RhCl(PF3)2* + Al* → AlCl* + Rh(PF3)2* on RhAl(110) (mixed Al/Rh termination) | harmonic transition-state theory on optB88-vdW//rev-vdW-DF2 (remark: the same calculation in rev-vdW-DF2 missed its lab check on barriers) | log₁₀(k_1/s⁻¹), forward step, per site with θ = 1 for each adsorbed reactant, T = 200 °C 11.3 | log₁₀(k_1/s⁻¹), forward step, per site with θ = 1 for each adsorbed reactant, T = 300 °C 11.5 | log₁₀(k_1/s⁻¹), forward step, per site with θ = 1 for each adsorbed reactant, T = 400 °C 11.7 | log10 of the reverse reaction rate per site in s⁻¹ at unit coverages and 300 °C -3.4
reaction Mo((CH3)3CNH)((CH3)3CN)(NH3)* → Mo((CH3)3CN)(NH3)* + (CH3)3CNH* on Mo/N-terminated β-Mo2N(001) | harmonic transition-state theory on r2SCAN+rVV10//rev-vdW-DF2 (remark: the same calculation in rev-vdW-DF2 missed its lab check on barriers; the program warned about an electronic state) | log10(k_f/s⁻¹) at 200 °C 0.7 | log10(k_f/s⁻¹) at 300 °C 2.9 | log10(k_f/s⁻¹) at 400 °C 4.4 | log10 of the reverse reaction rate per site in s⁻¹ at unit coverages and 300 °C 8.8
the reaction SiF2CH3* → CH3* + SiF2* on Si-terminated Mo3Si(110) | harmonic transition-state theory on optB88-vdW//rev-vdW-DF2 (remark: the same calculation in rev-vdW-DF2 missed its lab check on barriers) | log10(k_f/s⁻¹) at 200 °C 3.9 | log10(k_f/s⁻¹) at 300 °C 5.4 | log10(k_f/s⁻¹) at 400 °C 6.4 | log10 of the reverse reaction rate per site in s⁻¹ at unit coverages and 300 °C 6.6
decomposition of adsorbed CH3CCH2N(CH3)CH3 to adsorbed N(CH3)2 and adsorbed CH3CCH2 on Ni/Si-terminated NiSi(111) | harmonic transition-state theory on RPBE//rev-vdW-DF2 | log10(k_f/s⁻¹) at 200 °C 6.0 | log10(k_f/s⁻¹) at 300 °C 7.5 | log10(k_f/s⁻¹) at 400 °C 8.6 | log10 of the reverse reaction rate per site in s⁻¹ at unit coverages and 300 °C -6.7
the reaction CH3CH* → CH3* + CH* on N/Ti-terminated TiN(100) | harmonic transition-state theory on rev-vdW-DF2 (remark: this method missed its lab check on barriers) | log10(k_f/s⁻¹) at 200 °C -0.4 | log10(k_f/s⁻¹) at 300 °C 2.0 | log10(k_f/s⁻¹) at 400 °C 3.8 | log10 of the reverse reaction rate per site in s⁻¹ at unit coverages and 300 °C 5.5
*WHOCl3 + *H → *WOCl3 + *H2 on W(110) | harmonic transition-state theory on optB88-vdW//rev-vdW-DF2 (remark: the same calculation in rev-vdW-DF2 missed its lab check on barriers; the barrier may be far too high, as the path may not begin at the reactant's lowest pose; only an estimate, as no saddle converged) | log₁₀(k_1/s⁻¹), forward step, per site with θ = 1 for each adsorbed reactant, T = 200 °C 4.6 | log₁₀(k_1/s⁻¹), forward step, per site with θ = 1 for each adsorbed reactant, T = 300 °C 6.2 | log₁₀(k_1/s⁻¹), forward step, per site with θ = 1 for each adsorbed reactant, T = 400 °C 7.3 | log10 of the reverse reaction rate per site in s⁻¹ at unit coverages and 300 °C 7.7
reaction of adsorbed Ti(CH3)Cl3 with adsorbed AlI2 to give adsorbed Ti(CH3)Cl2 and adsorbed AlClI2 on Al-terminated γ-TiAl(110) | harmonic transition-state theory on r2SCAN+rVV10//rev-vdW-DF2 (remark: the same calculation in rev-vdW-DF2 missed its lab check on barriers; the energy of spin polarization is rev-vdW-DF2's; the slab's lower magnetic state isn't used) | log₁₀(k_1/s⁻¹), forward step, per site with θ = 1 for each adsorbed reactant, T = 200 °C 7.7 | log₁₀(k_1/s⁻¹), forward step, per site with θ = 1 for each adsorbed reactant, T = 300 °C 8.7 | log₁₀(k_1/s⁻¹), forward step, per site with θ = 1 for each adsorbed reactant, T = 400 °C 9.3 | log10 of the reverse reaction rate per site in s⁻¹ at unit coverages and 300 °C 12.0
SiHCl3* dissociation to SiHCl2* + Cl* at the (111) surface of nickel | harmonic transition-state theory on RPBE//rev-vdW-DF2 (remark: it probably has a faster way to split; the saddle is mainly another motion than the bond's breaking; the reactant is unbound in this method, so this means little) | log10(k_f/s⁻¹) at 200 °C 4.0 | log10(k_f/s⁻¹) at 300 °C 5.4 | log10(k_f/s⁻¹) at 400 °C 6.5
the reaction Ru(C6H6)(chd)* → Ru(cyclo[CH2CHCHCHCHCH])(C6H6)* + H* on Ru/Si-terminated CsCl-type RuSi(110), chd: 1,3-cyclohexadiene | harmonic transition-state theory on optB88-vdW//rev-vdW-DF2 (remark: the same calculation in rev-vdW-DF2 missed its lab check on barriers) | log10(k_f/s⁻¹) at 200 °C 7.5 | log10(k_f/s⁻¹) at 300 °C 8.4 | log10(k_f/s⁻¹) at 400 °C 9.1 | log10 of the reverse reaction rate per site in s⁻¹ at unit coverages and 300 °C 4.9 | log10 of the reactive sticking coefficient at 300 °C -1.5
the reaction TaH3Cp2* + H* → TaH3(Cp)* + CpH* on Si-terminated TaSi2(10-12) | harmonic transition-state theory on optB88-vdW//rev-vdW-DF2 (remark: the same calculation in rev-vdW-DF2 missed its lab check on barriers; a lower path, on which other bonds change too, may exist; only an estimate, as no saddle converged; further bonds break past the saddle) | log₁₀(k_1/s⁻¹), forward step, per site with θ = 1 for each adsorbed reactant, T = 200 °C -3.9 | log₁₀(k_1/s⁻¹), forward step, per site with θ = 1 for each adsorbed reactant, T = 300 °C -0.9 | log₁₀(k_1/s⁻¹), forward step, per site with θ = 1 for each adsorbed reactant, T = 400 °C 1.2
surface step CH3CH2OH* + F* → CH3CH2O* + HF* on an Ir(111) slab carrying 11.6 preadsorbed F atoms per nm², periodic surface cell of 1.03 square nanometres | harmonic transition-state theory on optB88-vdW//rev-vdW-DF2 (remark: the same calculation in rev-vdW-DF2 missed its lab check on clean surfaces' barriers; only an estimate, as no saddle converged; may be too fast, as any rise to the separated fragments isn't counted) | log₁₀(k_1/s⁻¹), forward step, per site with θ = 1 for each adsorbed reactant, T = 200 °C 10.0 | log₁₀(k_1/s⁻¹), forward step, per site with θ = 1 for each adsorbed reactant, T = 300 °C 10.6 | log₁₀(k_1/s⁻¹), forward step, per site with θ = 1 for each adsorbed reactant, T = 400 °C 11.0
dissociation of adsorbed SiClOH into SiOH* and Cl* on Si-terminated Mo5Si3(110) | harmonic transition-state theory on r2SCAN+rVV10//rev-vdW-DF2 (remark: the same calculation in rev-vdW-DF2 missed its lab check on barriers) | log10(k_f/s⁻¹) at 200 °C 3.6 | log10(k_f/s⁻¹) at 300 °C 5.2 | log10(k_f/s⁻¹) at 400 °C 6.3 | log10 of the reverse reaction rate per site in s⁻¹ at unit coverages and 300 °C 2.5
reaction AlH3(N(CH3)3)* → AlH2(N(CH3)3)* + H* on Al-terminated θ-CuAl2(001) precovered with 1.1 acac per nm², 1.83 nm² cell, acac: acetylacetonate | harmonic transition-state theory on optB88-vdW//rev-vdW-DF2 (remark: the same calculation in rev-vdW-DF2 missed its lab check on clean surfaces' barriers; may be too fast, as any rise to the separated fragments isn't counted) | log10(k_f/s⁻¹) at 200 °C 7.2 | log10(k_f/s⁻¹) at 300 °C 8.3 | log10(k_f/s⁻¹) at 400 °C 9.1 | log10(s_r) at 300 °C, with s_r the reactive sticking coefficient without blocking by the layer 0.0
F loss from MoF6* to give MoF5* and F* on the Si-terminated (10-11) facet of hexagonal-phase MoSi2 | harmonic transition-state theory on r2SCAN+rVV10//rev-vdW-DF2 (remark: the same calculation in rev-vdW-DF2 missed its lab check on barriers; the surface itself rearranges) | log10(k_f/s⁻¹) at 200 °C 3.9 | log10(k_f/s⁻¹) at 300 °C 5.2 | log10(k_f/s⁻¹) at 400 °C 6.2 | log10 of the reverse reaction rate per site in s⁻¹ at unit coverages and 300 °C -1.5 | log10 of the reactive sticking coefficient at 300 °C 0.0
CCHCHCO(a) → CCHCHC(a) + O(a) on the Rh(111) surface with a preadsorbed oxygen density of 6.0 atoms/nm², periodic surface cell of 1.01 square nanometres | harmonic transition-state theory on RPBE//rev-vdW-DF2 (remark: the layer rearranges into a higher form than its reference, and a lower one may exist) | log10(k_f/s⁻¹) at 200 °C -14.5 | log10(k_f/s⁻¹) at 300 °C -9.7 | log10(k_f/s⁻¹) at 400 °C -6.4 | log10 of the reverse reaction rate per site in s⁻¹ at unit coverages and 300 °C -0.5
the reaction Al(Me-amd)Cl2* → AlCl2* + Me-amd* on Al/Ir-terminated IrAl(110), Me-amd: N,N'-dimethylacetamidinate | harmonic transition-state theory on RPBE//rev-vdW-DF2 | log10(k_f/s⁻¹) at 200 °C 13.0 | log10(k_f/s⁻¹) at 300 °C 13.0 | log10(k_f/s⁻¹) at 400 °C 13.1 | log10 of the reactive sticking coefficient at 300 °C -6.8
splitting of Al(CH3)2Cl2* into Al(CH3)Cl2* and CH3* on the Al3Ti(110) surface with aluminum as the outermost layer | harmonic transition-state theory on RPBE//rev-vdW-DF2 | log10(k_f/s⁻¹) at 200 °C 3.3 | log10(k_f/s⁻¹) at 300 °C 5.0 | log10(k_f/s⁻¹) at 400 °C 6.3 | log10 of the reverse reaction rate per site in s⁻¹ at unit coverages and 300 °C 3.2
C2H5* → CH3CH* + H* step on the Ni-terminated δ-Ni2Si(100) slab (axes b < a < c) | harmonic transition-state theory on r2SCAN+rVV10//rev-vdW-DF2 (remark: the same calculation in rev-vdW-DF2 missed its lab check on barriers) | log10(k_f/s⁻¹) at 200 °C 6.5 | log10(k_f/s⁻¹) at 300 °C 7.7 | log10(k_f/s⁻¹) at 400 °C 8.5 | log10 of the reverse reaction rate per site in s⁻¹ at unit coverages and 300 °C 10.5
the reaction Al(N(CH3)2)* + H* → Al* + HN(CH3)2* on Al-terminated Al3Ta(110) | harmonic transition-state theory on optB88-vdW//rev-vdW-DF2 (remark: the same calculation in rev-vdW-DF2 missed its lab check on barriers; a lower minimum lies just before the saddle) | log₁₀(k_1/s⁻¹), forward step, per site with θ = 1 for each adsorbed reactant, T = 200 °C 3.6 | log₁₀(k_1/s⁻¹), forward step, per site with θ = 1 for each adsorbed reactant, T = 300 °C 5.5 | log₁₀(k_1/s⁻¹), forward step, per site with θ = 1 for each adsorbed reactant, T = 400 °C 6.8
*Ru(C2H5)Cl3 + *H → *RuCl3 + *C2H6 on Ru(0001) | harmonic transition-state theory on rev-vdW-DF2 (remark: this method missed its lab check on barriers; only an estimate, as no saddle converged; further bonds break past the saddle) | log₁₀(k_1/s⁻¹), forward step, per site with θ = 1 for each adsorbed reactant, T = 200 °C 4.1 | log₁₀(k_1/s⁻¹), forward step, per site with θ = 1 for each adsorbed reactant, T = 300 °C 5.8 | log₁₀(k_1/s⁻¹), forward step, per site with θ = 1 for each adsorbed reactant, T = 400 °C 7.1 | log10 of the reverse reaction rate per site in s⁻¹ at unit coverages and 300 °C 8.9
elementary step CCO* + * → CO* + C* on Mo(110) | harmonic transition-state theory on r2SCAN+rVV10//rev-vdW-DF2 (remark: the same calculation in rev-vdW-DF2 missed its lab check on barriers) | log10(k_f/s⁻¹) at 200 °C 4.4 | log10(k_f/s⁻¹) at 300 °C 6.1 | log10(k_f/s⁻¹) at 400 °C 7.2 | log10 of the reverse reaction rate per site in s⁻¹ at unit coverages and 300 °C 1.9
the reaction CH3N(CH2)CH2C(CH2)O* → CH2N(CH2)CH2C(CH2)O* + H* on Cu(111) | harmonic transition-state theory on optB88-vdW//rev-vdW-DF2 (remark: the same calculation in rev-vdW-DF2 missed its lab check on barriers) | log10(k_f/s⁻¹) at 200 °C 5.3 | log10(k_f/s⁻¹) at 300 °C 6.8 | log10(k_f/s⁻¹) at 400 °C 7.9 | log10 of the reverse reaction rate per site in s⁻¹ at unit coverages and 300 °C 10.8
decomposition of adsorbed Al(CH2CHCH2)(C2H5) to adsorbed Al(C2H5) and adsorbed CH2CHCH2 on Al/Ni-terminated NiAl(110) | harmonic transition-state theory on RPBE//rev-vdW-DF2 (remark: no saddle was found on the path) | log10(k_f/s⁻¹) at 200 °C 7.9 | log10(k_f/s⁻¹) at 300 °C 8.8 | log10(k_f/s⁻¹) at 400 °C 9.4 | log10 of the reverse reaction rate per site in s⁻¹ at unit coverages and 300 °C 9.4
dissociation of SiI2N(C(CH3)(NCH3))(CH3)* into Me-amd* and SiI2* on Co/Si-terminated CoSi(100), Me-amd: N,N'-dimethylacetamidinate | harmonic transition-state theory on optB88-vdW//rev-vdW-DF2 (remark: the same calculation in rev-vdW-DF2 missed its lab check on barriers; further bonds break past the saddle) | log10(k_f/s⁻¹) at 200 °C 12.1 | log10(k_f/s⁻¹) at 300 °C 12.3 | log10(k_f/s⁻¹) at 400 °C 12.4 | log10 of the reverse reaction rate per site in s⁻¹ at unit coverages and 300 °C 3.4
SiI2 transfer from adsorbed cyclo[CH(SiI2)CHCHCHCH] to the Si-terminated PtSi(011) surface (indexed with b < a < c) to leave adsorbed Cp | harmonic transition-state theory on r2SCAN+rVV10//rev-vdW-DF2 (remark: the same calculation in rev-vdW-DF2 missed its lab check on barriers) | log10(k_f/s⁻¹) at 200 °C 0.6 | log10(k_f/s⁻¹) at 300 °C 2.8 | log10(k_f/s⁻¹) at 400 °C 4.5 | log10 of the reverse reaction rate per site in s⁻¹ at unit coverages and 300 °C 7.4
dissociation of adsorbed CH2CCH2 into CH2CCH* and H* on Al-terminated RuAl(100) | harmonic transition-state theory on RPBE//rev-vdW-DF2 | log10(k_f/s⁻¹) at 200 °C -0.8 | log10(k_f/s⁻¹) at 300 °C 1.6 | log10(k_f/s⁻¹) at 400 °C 3.3 | log10 of the reverse reaction rate per site in s⁻¹ at unit coverages and 300 °C 5.1 | log10 of the reactive sticking coefficient at 300 °C -6.3
the reaction CHCHCHCH* → CHCHCHC* + H* on Si-terminated C54-TiSi2(111) | harmonic transition-state theory on rev-vdW-DF2 (remark: this method missed its lab check on barriers) | log10(k_f/s⁻¹) at 200 °C 4.1 | log10(k_f/s⁻¹) at 300 °C 5.7 | log10(k_f/s⁻¹) at 400 °C 6.8
surface reaction C2H5_ads → C2H4_ads + H_ads on CoAl(110), Al/Co termination | harmonic transition-state theory on optB88-vdW//rev-vdW-DF2 (remark: the same calculation in rev-vdW-DF2 missed its lab check on barriers) | log10(k_f/s⁻¹) at 200 °C 10.2 | log10(k_f/s⁻¹) at 300 °C 10.5 | log10(k_f/s⁻¹) at 400 °C 10.8 | log10 of the reverse reaction rate per site in s⁻¹ at unit coverages and 300 °C 4.8
the reaction cyclo[CH2CH2CHCHCH]* → CpH* + H* on Hf/N-terminated HfN(100) | harmonic transition-state theory on optB88-vdW//rev-vdW-DF2 (remark: the same calculation in rev-vdW-DF2 missed its lab check on barriers; the program warned about an electronic state) | log10(k_f/s⁻¹) at 200 °C 2.9 | log10(k_f/s⁻¹) at 300 °C 4.8 | log10(k_f/s⁻¹) at 400 °C 6.1 | log10 of the reverse reaction rate per site in s⁻¹ at unit coverages and 300 °C 2.6
chlorine transfer from adsorbed CH3Cl to the Si-terminated TiSi(210) surface (b < c < a setting) to form adsorbed CH3 | harmonic transition-state theory on r2SCAN+rVV10//rev-vdW-DF2 (remark: the same calculation in rev-vdW-DF2 missed its lab check on barriers) | log10(k_f/s⁻¹) at 200 °C 2.9 | log10(k_f/s⁻¹) at 300 °C 4.6 | log10(k_f/s⁻¹) at 400 °C 5.9 | log10 of the reverse reaction rate per site in s⁻¹ at unit coverages and 300 °C -5.8 | log10 of the reactive sticking coefficient at 300 °C -4.3